Relaxed structures from a DFT study of these cases:
- an As vacancy with added N near the interface of Al2O3 on Ga-terminated GaAs(001)
- an As vacancy near the interface of Al2O3 on Ga-terminated GaAs(001)

They can include metastable forms and reference structures, such as a clean host or a free molecule. Learned potentials proposed many of the starting structures, and made any amorphous part.

A periodic cell (Al56As47Ga56H2NO95), relaxed in r2SCAN:
257
Lattice="11.3358 0 0 0 11.3358 0 -0.0466 0.1965 31.2178" pbc="T T T"
Ga 8.664 8.697 0.165
Ga 2.57 8.818 0.233
Ga 8.159 2.739 0.269
O 1.729 4.082 0.254
Ga 5.791 5.5 0.332
Ga 0.129 11.251 0.324
Ga 5.261 0.466 0.49
Ga 2.858 2.899 0.988
As 9.815 4.285 1.392
As 1.259 7.146 1.482
As 7.063 7.26 1.497
As 4.1 10.046 1.711
As 9.891 10.052 1.752
As 1.336 1.327 1.928
As 6.96 1.449 1.884
As 4.365 4.434 1.966
Ga 8.457 5.73 2.928
Ga 11.216 2.956 3.007
Ga 5.605 8.595 3.017
Ga 2.689 5.832 3.054
Ga 11.291 8.522 3.065
Ga 8.441 0.032 3.215
Ga 5.695 2.954 3.344
Ga 2.782 11.335 3.308
As 9.843 1.55 4.527
As 1.323 4.336 4.473
As 9.845 7.111 4.465
As 4.16 7.215 4.483
As 4.199 1.492 4.633
As 7.132 4.42 4.583
As 1.32 9.911 4.599
As 6.99 9.942 4.556
Ga 11.257 0.083 5.934
Ga 11.259 5.732 5.93
Ga 5.588 5.786 5.914
Ga 8.436 8.515 5.936
Ga 5.613 0.059 6.014
Ga 2.731 2.927 5.962
Ga 8.47 2.939 5.996
Ga 2.777 8.562 5.998
As 4.189 4.346 7.343
As 9.845 9.983 7.338
As 1.331 1.48 7.387
As 7.04 1.506 7.386
As 9.875 4.331 7.414
As 1.341 7.141 7.379
As 7.004 7.142 7.395
As 4.173 9.987 7.42
Ga 2.745 0.064 8.835
Ga 8.463 0.073 8.781
Ga 5.589 2.915 8.783
Ga 11.256 2.887 8.824
Ga 2.775 5.739 8.778
Ga 8.417 5.712 8.827
Ga 5.605 8.576 8.818
Ga 11.261 8.584 8.786
As 4.199 1.484 10.211
As 1.366 4.313 10.175
As 4.167 7.164 10.221
As 9.832 7.173 10.204
As 7.046 10.011 10.19
As 9.844 1.462 10.263
As 7.015 4.269 10.265
As 1.299 9.995 10.274
Ga 5.676 0.099 11.622
Ga 2.747 2.888 11.592
Ga 5.576 5.727 11.62
Ga 11.289 5.745 11.561
Ga 8.448 8.622 11.632
Ga 8.392 2.796 11.736
Ga 2.733 8.558 11.666
Ga 11.224 0.074 11.758
As 4.145 4.295 12.991
As 9.893 4.311 12.955
As 7.01 7.202 13.01
As 4.216 10.055 12.997
As 1.391 1.509 13.09
As 1.318 7.103 13.064
As 9.78 9.966 13.193
As 7.018 1.341 13.253
Ga 8.513 5.771 14.299
Ga 5.325 8.379 14.333
Ga 5.502 2.893 14.439
Ga 11.274 2.96 14.447
Ga 2.752 5.656 14.45
Ga 2.919 0.163 14.494
Ga 11.298 8.563 14.511
Ga 8.298 11.08 14.897
As 7.005 4.438 15.581
As 9.872 1.463 15.805
As 1.578 9.965 15.782
As 3.972 7.177 15.903
As 9.742 7.177 15.867
As 1.328 4.314 15.979
As 4.272 1.516 16.052
N 7.338 10.171 16.345
Ga 8.262 2.895 16.889
Ga 0.264 0.245 16.974
Ga 5.724 5.936 17.001
Ga 6.133 0.139 17.179
Ga 8.05 8.501 17.172
Ga 0.095 6.029 17.333
Ga 2.464 2.713 17.589
Ga 2.598 8.638 17.727
O 6.665 7.409 17.839
O 7.078 1.718 17.864
O 0.859 7.727 17.904
H 5.157 4.953 18.076
O 1.352 1.26 18.188
O 11.206 10.474 18.431
O 8.715 3.714 18.452
O 4.959 11.093 18.599
O 4.261 8.329 18.65
O 9.337 8.214 18.775
Al 11.039 8.77 18.771
O 11.25 5.113 18.93
O 2.886 3.922 18.951
O 2.365 10.023 19.209
Al 7.578 2.42 19.479
Al 5.852 7.618 19.492
Al 1.147 11.316 19.558
Al 10.049 3.871 19.67
Al 4.07 9.722 19.769
Al 5.244 0.774 19.979
O 6.405 3.771 20.055
Al 4.41 4.052 20.063
Al 1.405 4.765 20.112
O 4.95 6.075 20.234
O 6.941 0.755 20.3
O 9.174 2.284 20.273
O 0.378 3.178 20.327
O 1.889 6.611 20.263
O 7.382 6.878 20.297
O 6.082 9.274 20.427
Al 8.879 7.742 20.492
O 11.285 8.599 20.545
O 4.37 2.211 20.585
Al 7.258 5.189 20.783
O 10.922 11.277 20.793
O 9.06 4.875 20.863
O 1.877 0.9 21.006
Al 3.477 6.719 21.012
O 8.727 9.38 21.138
O 4.322 11.029 21.097
O 3.091 4.646 21.245
O 3.821 8.468 21.167
Al 7.331 10.517 21.202
Al 9.759 1.126 21.355
Al 0.564 7.081 21.378
Al 10.406 9.796 21.588
Al 3.449 1.161 21.747
Al 0.922 2.232 21.671
O 0.328 5.297 21.65
O 9.886 7.14 22
O 8.567 0.268 22.227
Al 5.035 9.26 22.242
Al 10 5.274 22.377
O 6.771 5.215 22.502
O 10.78 1.869 22.613
O 2.154 2.788 22.827
O 6.466 10.334 22.83
O 3.536 6.558 22.888
Al 2.966 4.509 23.012
O 1.047 7.704 22.987
O 6.048 7.871 23.017
O 6.675 2.123 23.25
O 9.026 3.869 23.32
Al 5.39 6.185 23.295
O 10.745 9.695 23.325
O 3.995 0.854 23.408
Al 7.237 3.808 23.497
O 4.626 4.385 23.587
O 3.731 9.416 23.59
Al 7.662 0.366 23.753
Al 10.649 7.638 23.806
Al 2.644 7.93 23.769
Al 9.849 2.472 24
O 10.633 5.846 24.013
Al 7.147 8.865 24.074
O 1.493 0.709 24.271
Al 5.329 1.628 24.252
Al 3.076 10.911 24.43
Al 0.378 10.691 24.463
Al 1.543 2.601 24.606
O 2.033 4.473 24.56
O 8.242 10.205 24.564
O 8.769 7.823 24.667
O 8.765 1.41 24.84
O 11.162 3.106 24.959
O 1.759 9.703 24.995
O 6.802 4.218 25.146
O 5.286 6.294 25.053
O 6.417 0.516 25.201
Al 4.988 4.465 25.377
Al 10.869 4.827 25.391
O 4.656 2.658 25.487
O 2.327 7.201 25.454
Al 9.48 9.395 25.495
O 11.016 8.179 25.561
O 6.108 8.964 25.604
O 10.609 10.79 25.821
O 3.983 11.409 25.912
Al 2.247 5.483 26.017
Al 1.332 8.479 26.213
O 9.386 5.14 26.326
Al 5.842 7.341 26.319
Al 7.79 1.165 26.415
O 2.025 2.32 26.371
Al 5.643 10.533 26.354
Al 8.957 7.106 26.493
Al 3.698 1.739 26.59
O 3.759 4.877 26.643
Al 7.593 4.58 26.699
O 0.623 5.256 26.736
O 7.33 6.513 26.796
O 7.922 2.796 27.041
O 8.872 8.92 27.089
O 4.613 7.239 27.579
Al 10.537 11.097 27.551
O 6.674 11.5 27.606
O 2.082 9.026 27.742
O 9.071 0.691 27.801
Al 0.862 2.308 27.769
O 6.059 4.536 27.806
O 4.82 9.847 27.831
O 0.699 0.564 28.02
O 10.675 3.171 27.988
O 9.937 6.924 27.993
Al 10.404 5.184 28.096
O 4.348 1.686 28.206
Al 4.518 5.543 28.26
Al 9.014 2.667 28.432
Al 3.74 8.545 28.378
O 11.004 9.708 28.511
O 8.64 4.522 28.763
Al 9.652 8.554 28.761
Al 4.835 11.322 28.759
Al 1.422 10.358 28.915
O 1.86 2.842 29.12
O 3.05 5.375 29.129
Al 7.693 11.459 29.213
Al 6.961 4.866 29.296
O 3.024 11.296 29.286
Al 3.138 1.723 29.529
O 0.107 5.355 29.581
O 5.696 6.046 29.738
O 8.421 9.843 29.713
Al 1.718 4.578 29.796
O 8.285 1.852 29.878
O 3.503 8.484 30.058
O 6.007 11.454 30.081
H 10.77 0.959 30.412
O 9.784 7.727 30.471
O 1.173 10.145 30.704
O 6.899 4.219 30.929
O 3.937 1.968 31.057
Ga 10.857 6.259 31.14

A periodic cell (Al56As47Ga56H2NO95), relaxed in HSE06:
257
Lattice="11.3358 0 0 0 11.3358 0 -0.0466 0.1965 31.2178" pbc="T T T"
O 1.748 4.111 0.22
Ga 8.664 8.708 0.153
Ga 2.567 8.84 0.229
Ga 8.16 2.753 0.257
Ga 5.795 5.516 0.322
Ga 0.127 11.275 0.314
Ga 5.256 0.488 0.475
Ga 2.859 2.923 0.963
As 9.8 4.314 1.392
As 1.243 7.177 1.475
As 7.051 7.294 1.486
As 4.085 10.085 1.707
As 9.876 10.083 1.738
As 1.322 1.368 1.916
As 6.942 1.486 1.875
As 4.354 4.47 1.955
Ga 8.443 5.772 2.922
Ga 11.205 2.999 3.002
Ga 2.676 5.875 3.041
Ga 5.594 8.64 3.009
Ga 11.277 8.563 3.056
Ga 8.427 0.072 3.2
Ga 2.767 0.046 3.303
Ga 5.682 2.999 3.338
As 9.817 1.601 4.512
As 1.303 4.393 4.463
As 9.823 7.165 4.456
As 4.137 7.271 4.468
As 6.967 10.004 4.548
As 4.175 1.551 4.624
As 7.11 4.476 4.576
As 1.294 9.964 4.589
Ga 11.227 0.142 5.921
Ga 11.242 5.796 5.923
Ga 5.565 5.853 5.902
Ga 8.416 8.581 5.923
Ga 5.589 0.129 6.011
Ga 2.709 2.994 5.954
Ga 8.447 2.996 5.987
Ga 2.758 8.625 5.989
As 4.156 4.43 7.333
As 9.817 10.049 7.333
As 1.295 1.554 7.364
As 7.003 1.59 7.39
As 9.844 4.404 7.397
As 1.317 7.214 7.375
As 6.97 7.229 7.374
As 4.141 10.065 7.41
Ga 2.702 0.149 8.816
Ga 8.416 0.134 8.768
Ga 5.559 3.027 8.787
Ga 11.226 2.964 8.804
Ga 2.756 5.828 8.786
Ga 8.387 5.806 8.793
Ga 5.574 8.662 8.812
Ga 11.244 8.663 8.789
As 9.799 1.543 10.222
As 4.139 1.592 10.179
As 1.325 4.402 10.162
As 9.801 7.247 10.188
As 4.138 7.269 10.233
As 7.003 10.086 10.198
As 6.962 4.44 10.255
As 1.283 10.076 10.275
Ga 5.574 0.186 11.585
Ga 8.346 2.936 11.632
Ga 2.705 2.995 11.588
Ga 11.249 5.824 11.558
Ga 8.398 8.655 11.63
Ga 11.174 0.154 11.716
Ga 5.576 5.923 11.693
Ga 2.74 8.675 11.704
As 9.848 4.367 12.934
As 4.099 4.444 12.973
As 4.221 10.134 13.046
As 1.318 1.601 13.051
As 6.925 1.55 13.095
As 1.263 7.212 13.06
As 9.703 10.066 13.145
As 6.941 7.423 13.153
Ga 8.412 5.811 14.227
Ga 2.832 0.245 14.426
Ga 5.414 3.004 14.406
Ga 2.765 5.843 14.45
Ga 11.203 2.998 14.453
Ga 11.275 8.734 14.476
Ga 8.07 11.27 14.633
Ga 5.705 9.08 14.756
As 6.964 4.466 15.592
N 6.772 10.377 15.741
As 9.78 1.432 15.777
As 9.906 7.011 15.781
As 4.089 7.389 15.826
As 1.559 10.02 15.783
As 1.392 4.311 15.935
As 4.113 1.649 16.01
Ga 8.206 2.882 16.879
Ga 0.164 0.189 17
Ga 5.909 0.244 16.983
Ga 5.559 5.881 16.984
Ga 0.242 5.926 17.339
Ga 8.418 7.467 17.531
Ga 2.393 2.69 17.599
Ga 2.694 8.536 17.629
O 7.015 1.691 17.831
O 6.699 7.16 17.948
O 0.962 7.632 17.906
H 4.935 4.861 18.004
O 1.274 1.213 18.194
O 8.706 3.67 18.455
O 11.191 10.346 18.45
O 4.954 11.045 18.521
O 4.348 8.271 18.656
O 11.277 5.026 18.928
Al 11.2 8.645 18.856
O 2.833 3.855 18.996
O 9.554 7.832 18.963
O 2.376 9.947 19.165
Al 7.57 2.366 19.456
Al 1.157 11.25 19.539
Al 5.851 7.562 19.569
Al 10.046 3.822 19.683
Al 4.069 9.657 19.739
Al 5.282 0.695 19.902
O 6.407 3.723 20.046
Al 4.406 3.977 20.061
Al 1.403 4.695 20.137
O 4.978 6.002 20.25
O 6.968 0.687 20.269
O 9.16 2.249 20.276
O 1.915 6.538 20.298
O 0.362 3.121 20.373
O 7.395 6.837 20.378
O 4.399 2.131 20.53
O 6.133 9.22 20.456
O 0.066 8.573 20.629
Al 8.912 7.626 20.659
Al 7.248 5.127 20.804
O 10.942 11.254 20.785
O 9.072 4.857 20.876
O 1.906 0.839 20.995
Al 3.506 6.638 21.035
O 4.357 10.96 21.039
O 3.875 8.391 21.145
O 8.788 9.328 21.104
Al 7.366 10.46 21.196
Al 9.765 1.091 21.348
O 3.129 4.587 21.272
Al 0.623 7.027 21.434
Al 10.454 9.77 21.597
Al 3.5 1.073 21.69
Al 0.935 2.15 21.687
O 0.335 5.256 21.663
O 9.922 7.096 22.079
O 8.582 0.212 22.215
Al 5.077 9.196 22.223
Al 10.023 5.214 22.406
O 6.778 5.154 22.52
O 10.783 1.804 22.626
O 2.136 2.755 22.844
O 6.495 10.28 22.828
O 3.563 6.522 22.904
Al 2.983 4.445 23.035
O 1.078 7.642 23.039
O 6.079 7.819 23.035
O 6.69 2.078 23.259
O 9.041 3.82 23.326
Al 5.406 6.135 23.319
O 10.777 9.663 23.332
O 4.019 0.807 23.363
Al 7.251 3.757 23.519
O 4.64 4.352 23.61
O 3.753 9.374 23.561
Al 7.679 0.318 23.749
Al 10.681 7.582 23.843
Al 2.678 7.891 23.795
Al 9.862 2.422 24.005
O 10.655 5.788 24.037
Al 7.159 8.831 24.092
Al 5.337 1.573 24.248
O 1.519 0.66 24.266
Al 3.101 10.872 24.4
Al 0.409 10.642 24.473
Al 1.547 2.56 24.609
O 2.043 4.432 24.574
O 8.266 10.161 24.56
O 8.799 7.785 24.689
O 8.772 1.365 24.837
O 11.167 3.056 24.971
O 1.798 9.658 24.986
O 5.308 6.257 25.072
O 6.435 0.469 25.194
O 6.821 4.185 25.159
Al 5.011 4.425 25.396
Al 10.883 4.774 25.413
O 4.666 2.614 25.474
O 2.351 7.165 25.478
Al 9.508 9.361 25.495
O 11.047 8.156 25.571
O 6.123 8.933 25.615
O 10.635 10.757 25.824
O 4.007 11.381 25.876
Al 2.258 5.444 26.028
Al 1.36 8.452 26.219
O 9.4 5.115 26.335
Al 5.856 7.311 26.33
Al 7.797 1.134 26.411
O 2.028 2.275 26.367
Al 5.657 10.507 26.356
Al 8.965 7.084 26.503
Al 3.702 1.7 26.573
O 3.772 4.841 26.64
Al 7.608 4.554 26.717
O 0.636 5.212 26.744
O 7.343 6.489 26.81
O 7.925 2.763 27.033
O 8.892 8.899 27.089
O 4.618 7.231 27.577
Al 10.54 11.072 27.552
O 6.684 11.478 27.598
O 2.088 9.017 27.744
O 9.077 0.671 27.795
Al 0.86 2.291 27.765
O 6.051 4.517 27.795
O 4.819 9.838 27.826
O 0.694 0.549 28.022
O 10.672 3.151 27.99
O 9.941 6.904 27.996
Al 10.395 5.163 28.095
O 4.348 1.66 28.187
Al 4.508 5.533 28.248
Al 9.012 2.643 28.422
Al 3.743 8.534 28.381
O 11.012 9.691 28.515
O 8.617 4.502 28.731
Al 9.662 8.539 28.76
Al 4.829 11.307 28.758
Al 1.425 10.352 28.915
O 1.867 2.842 29.099
O 3.011 5.404 29.069
Al 7.691 11.452 29.206
Al 6.945 4.857 29.282
O 3.024 11.293 29.277
Al 3.139 1.719 29.509
O 0.087 5.341 29.579
O 5.671 6.022 29.724
O 8.419 9.841 29.703
Al 1.71 4.585 29.764
O 8.286 1.846 29.873
O 3.503 8.5 30.058
O 6.004 11.454 30.071
H 10.77 0.981 30.394
O 9.778 7.728 30.465
O 1.175 10.167 30.701
O 6.913 4.244 30.921
O 3.93 1.984 31.034
Ga 10.856 6.262 31.135

A periodic cell (Al56As47Ga56H2NO95, charge -1, net moment 1 μB), relaxed in HSE06:
257
Lattice="11.3358 0 0 0 11.3358 0 -0.0466 0.1965 31.2178" pbc="T T T"
Ga 8.665 8.705 0.149
O 1.738 4.098 0.218
Ga 2.569 8.837 0.223
Ga 8.16 2.752 0.254
Ga 5.798 5.516 0.319
Ga 0.13 11.272 0.312
Ga 5.256 0.484 0.469
Ga 2.858 2.918 0.961
As 9.802 4.311 1.388
As 1.244 7.175 1.47
As 7.054 7.291 1.485
As 4.087 10.08 1.703
As 9.878 10.079 1.735
As 1.324 1.362 1.916
As 6.942 1.483 1.871
As 4.354 4.466 1.948
Ga 8.446 5.768 2.924
Ga 11.206 2.994 3.003
Ga 2.678 5.872 3.041
Ga 5.596 8.637 3.01
Ga 11.279 8.558 3.056
Ga 8.428 0.069 3.199
Ga 2.769 0.04 3.304
Ga 5.682 2.995 3.336
As 9.818 1.597 4.51
As 1.304 4.389 4.461
As 9.826 7.16 4.455
As 4.139 7.267 4.466
As 6.969 10 4.546
As 4.177 1.546 4.622
As 7.111 4.47 4.573
As 1.296 9.958 4.588
Ga 11.228 0.136 5.925
Ga 5.568 5.848 5.906
Ga 11.244 5.79 5.929
Ga 8.418 8.578 5.926
Ga 5.591 0.125 6.016
Ga 2.711 2.989 5.957
Ga 8.448 2.991 5.991
Ga 2.758 8.618 5.994
As 4.158 4.425 7.332
As 9.817 10.045 7.335
As 1.297 1.549 7.362
As 7.005 1.585 7.391
As 9.846 4.398 7.398
As 1.319 7.208 7.377
As 6.974 7.223 7.373
As 4.142 10.059 7.41
Ga 2.701 0.143 8.822
Ga 8.419 0.132 8.78
Ga 5.561 3.022 8.795
Ga 11.228 2.955 8.812
Ga 2.759 5.821 8.795
Ga 8.391 5.802 8.803
Ga 5.577 8.654 8.817
Ga 11.242 8.656 8.796
As 9.801 1.54 10.231
As 4.14 1.585 10.18
As 1.327 4.394 10.164
As 9.806 7.238 10.195
As 4.144 7.261 10.233
As 7.005 10.078 10.198
As 6.962 4.436 10.257
As 1.28 10.072 10.273
Ga 5.577 0.179 11.591
Ga 8.353 2.945 11.648
Ga 2.706 2.988 11.599
Ga 11.258 5.816 11.576
Ga 8.399 8.648 11.642
Ga 11.17 0.142 11.733
Ga 5.579 5.917 11.71
Ga 2.737 8.665 11.703
As 4.098 4.436 12.981
As 9.844 4.38 12.954
As 4.211 10.129 13.036
As 6.929 1.546 13.089
As 1.315 1.594 13.055
As 1.277 7.208 13.056
As 6.949 7.408 13.16
As 9.719 10.039 13.153
Ga 8.457 5.852 14.296
Ga 2.822 0.228 14.437
Ga 5.425 3.003 14.415
Ga 11.202 2.998 14.462
Ga 2.76 5.833 14.469
Ga 11.235 8.641 14.519
Ga 8.075 11.254 14.62
Ga 5.682 9.057 14.744
As 6.974 4.462 15.588
N 6.738 10.386 15.7
As 9.78 1.413 15.772
As 4.109 7.359 15.842
As 1.548 9.989 15.767
As 9.832 7.098 15.876
As 4.105 1.647 16.004
As 1.349 4.335 15.951
Ga 8.201 2.865 16.869
Ga 0.168 0.166 16.996
Ga 5.904 0.237 16.977
Ga 5.633 5.892 17.027
Ga 0.153 5.968 17.348
Ga 8.266 8.157 17.509
Ga 2.373 2.703 17.582
Ga 2.697 8.522 17.625
O 7.005 1.68 17.831
O 0.98 7.636 17.918
H 4.952 4.846 18.005
O 6.714 7.145 17.974
O 1.272 1.214 18.184
O 8.72 3.617 18.454
O 11.205 10.348 18.462
O 4.963 11.031 18.517
O 4.33 8.254 18.676
O 11.278 5.011 18.927
Al 11.205 8.639 18.87
O 2.826 3.852 18.989
O 9.617 7.803 18.976
O 2.389 9.965 19.162
Al 7.581 2.364 19.453
Al 5.872 7.547 19.547
Al 1.163 11.25 19.532
Al 10.046 3.821 19.682
Al 4.066 9.649 19.741
Al 5.295 0.687 19.89
O 6.418 3.724 20.044
Al 4.412 3.985 20.037
Al 1.404 4.69 20.122
O 6.978 0.674 20.27
O 9.148 2.263 20.318
O 4.981 5.996 20.257
O 1.915 6.53 20.295
O 0.357 3.115 20.378
O 7.388 6.849 20.424
O 4.41 2.127 20.513
O 6.118 9.212 20.469
Al 8.931 7.611 20.612
O 0.125 8.604 20.648
Al 7.251 5.135 20.798
O 10.944 11.261 20.796
O 9.076 4.864 20.876
O 1.912 0.841 20.997
Al 3.507 6.642 21.02
O 4.368 10.959 21.038
O 8.796 9.316 21.103
O 3.848 8.397 21.165
Al 7.374 10.443 21.186
O 3.134 4.576 21.262
Al 9.764 1.088 21.359
Al 0.626 7.032 21.428
Al 10.461 9.764 21.589
Al 3.512 1.071 21.671
Al 0.934 2.145 21.686
O 0.35 5.252 21.671
O 9.952 7.104 22.062
O 8.585 0.201 22.223
Al 5.079 9.193 22.211
Al 10.033 5.221 22.394
O 6.775 5.146 22.52
O 10.787 1.795 22.64
O 2.124 2.763 22.847
O 6.502 10.273 22.832
O 3.564 6.51 22.899
Al 2.975 4.448 23.02
O 1.087 7.638 23.043
O 6.07 7.817 23.042
O 6.694 2.077 23.257
O 9.046 3.823 23.331
Al 5.406 6.13 23.307
O 10.77 9.657 23.337
O 4.015 0.815 23.358
Al 7.257 3.756 23.512
O 4.631 4.342 23.608
O 3.759 9.378 23.57
Al 7.675 0.316 23.744
Al 10.692 7.589 23.826
Al 2.691 7.887 23.778
Al 9.862 2.423 24.007
O 10.65 5.795 24.036
Al 7.154 8.837 24.082
Al 5.334 1.582 24.237
O 1.519 0.665 24.267
Al 3.099 10.876 24.392
Al 0.406 10.649 24.466
Al 1.543 2.564 24.601
O 2.039 4.438 24.572
O 8.257 10.166 24.575
O 8.796 7.788 24.685
O 8.769 1.368 24.84
O 11.165 3.057 24.979
O 1.794 9.67 24.987
O 5.306 6.25 25.065
O 6.428 0.474 25.193
O 6.818 4.178 25.156
Al 5.005 4.423 25.385
Al 10.885 4.778 25.405
O 4.667 2.613 25.475
O 2.361 7.171 25.474
Al 9.51 9.361 25.484
O 11.047 8.152 25.569
O 6.121 8.932 25.613
O 10.634 10.758 25.821
O 4.002 11.38 25.876
Al 2.26 5.449 26.018
Al 1.363 8.455 26.206
O 9.402 5.112 26.334
Al 5.855 7.308 26.319
Al 5.652 10.506 26.344
Al 7.793 1.135 26.404
O 2.028 2.277 26.365
Al 8.968 7.086 26.491
Al 3.699 1.698 26.567
O 3.771 4.842 26.64
Al 7.607 4.554 26.707
O 0.637 5.217 26.742
O 7.345 6.488 26.803
O 7.924 2.763 27.036
O 8.898 8.901 27.085
Al 10.536 11.068 27.547
O 4.621 7.229 27.574
O 6.676 11.48 27.597
O 2.087 9.015 27.738
O 9.072 0.666 27.795
Al 0.86 2.289 27.758
O 6.057 4.518 27.798
O 4.82 9.837 27.821
O 0.691 0.548 28.018
O 10.674 3.149 27.99
O 9.939 6.903 27.991
Al 10.4 5.163 28.087
O 4.348 1.664 28.182
Al 4.514 5.531 28.245
Al 9.013 2.645 28.422
Al 3.743 8.534 28.373
O 11.011 9.692 28.516
O 8.625 4.502 28.738
Al 4.838 11.311 28.745
Al 9.663 8.537 28.752
Al 1.425 10.351 28.907
O 1.865 2.837 29.095
O 3.031 5.386 29.088
Al 7.694 11.451 29.199
Al 6.954 4.862 29.28
O 3.027 11.291 29.268
Al 3.139 1.716 29.502
O 0.095 5.343 29.572
O 5.685 6.032 29.722
O 8.417 9.84 29.701
Al 1.713 4.578 29.763
O 8.288 1.845 29.872
O 3.501 8.494 30.05
O 6.005 11.455 30.066
H 10.771 0.981 30.395
O 9.779 7.726 30.46
O 1.179 10.168 30.696
O 6.911 4.241 30.918
O 3.929 1.979 31.03
Ga 10.858 6.259 31.129
